DFT results

TaK3SeTe3 [R3m, no. 160] was studied in HISS, where its calculated maximum gap around the Fermi energy equals 2.299 eV and its calculated ε(lowest unoccupied) − ε(highest occupied) equals 2.299 eV.

Al substituting for Ga (site 2 of 6) in Ga4AsSb3 [Cm] (6.25% Al) was studied in GW (G0W0@r²SCAN), where its calculated maximum gap around the Fermi energy equals 0.694 eV and its calculated ε(lowest unoccupied) − ε(highest occupied) equals 0.694 eV. Measurements on undoped GaAs0.25Sb0.75 (alloy, F-43m) find a band gap of 0.68 eV (polycrystal, 300 K, optical).

Neutral H_{i} in Al2Ga2PAs3 [Pmm2, no. 25] (32-atom cell) was studied in hybrid DFT (HSE06), where its calculated maximum gap around the Fermi energy equals 1.214 eV and its calculated ε(lowest unoccupied) − ε(highest occupied) equals 0.000 eV.

Neutral Vac_{Ga} (next to 1 In, 2 Se and 1 Te) in a sheet of GaIn2TeSe2 (36-atom cell) was studied in HSEsol, where its calculated maximum gap around the Fermi energy equals 1.726 eV and its largest single-site spin moment (m_max) equals 0.141 μ_B.

Within hybrid DFT (HSE06), Cd_{Al} in AlInSc4N6 [P2/m, no. 10] (1 in 4) is found to have a calculated maximum gap around the Fermi energy of 2.014 eV and a calculated ε(lowest unoccupied) − ε(highest occupied) of 0.000 eV.

Within hybrid DFT (HSE06), neutral Vac_{P} (site 1 of 8) in ordered Ga0.875Al0.125P [R3m, no. 160] (48-atom cell) (remark: doubtful) is found to have a calculated maximum gap around the Fermi energy of 0.844 eV, a cell spin magnetic moment of 1 μ_B and a largest single-site spin moment (m_max) of 0.167 μ_B.

Within DFT (r2SCAN), a neutral S vacancy (site 8 of 9) in a sheet of W2Mo3S9Se (30-atom cell) is found to have a calculated maximum gap around the Fermi energy of 0.929 eV and a calculated ε(lowest unoccupied) − ε(highest occupied) of 0.929 eV.

Within rVV10, neutral Se_{i} in Bi2Sb2Se3Te3 [C2/m, no. 12] (30-atom cell) is found to have a calculated maximum gap around the Fermi energy of 0.263 eV and a calculated ε(lowest unoccupied) − ε(highest occupied) of 0.263 eV.

Within DFT (LDA), Al_{Zn} in ordered Mg0.5Zn0.5Se [Pmn2_1, no. 31] (6.25% Al) is found to have a calculated maximum gap around the Fermi energy of 1.644 eV and a calculated ε(lowest unoccupied) − ε(highest occupied) of 0.000 eV.

Neutral Vac_{S} (site 4 of 4) in ZnCd4S4Te [Cm, no. 8] (30-atom cell) was studied in HISS (remark: doubtful), where its calculated maximum gap around the Fermi energy equals 0.738 eV.

As_{S} in InZn2AgS4 [I-42m, no. 121] (1 in 16) was studied in AK13, where its calculated maximum gap around the Fermi energy equals 1.862 eV and its calculated ε(lowest unoccupied) − ε(highest occupied) equals 0.000 eV. When undoped Ag0.5In0.5ZnS2 (alloy) is measured, the optical gap is 1.95 eV (solid solution of ZnS and AgInS2).

Within DFT (r2SCAN), a neutral Ni vacancy in Na2NiVF7 [Imma] (44-atom cell) (remark: not the ground state) is found to have a calculated maximum gap around the Fermi energy of 0.721 eV and a calculated ε(lowest unoccupied) − ε(highest occupied) of 0.000 eV.